The reaction Si-O + HCl → Si-Cl + H-O of one molecule with one Si-O bond in amorphous SiO2 of ordinary density, built by bond switching (at one 1.62 Å bond picked as typical, with the attacked Si bonded to 4 O, and the leaving O to 2 Si at an angle of 127° to the bond, at the transition state) was studied in r2SCAN+rVV10 (remark: the glass is a bond-switching model; the highest of 2 saddles), where its partial charge of the attacked silicon from Bader analysis equals 3.19 e, its Bader charge of the leaving oxygen equals -1.49 e, its AIM charge on the chlorine atom from the reactant molecule equals -0.75 e and its partial charge (Bader) on the transferred H equals 0.67 e.